Simulation summary

ordered BeSiAs₀.₅P₁.₅ in #5, Rh_Si defect by r2SCAN, against HSE06's band edges → defect donor level below the conduction band edge 1.02 eV, energy of the defect's acceptor level (E_VBM = 0) 1.21 eV, deepest defect level measured from the nearest band edge 0.66 eV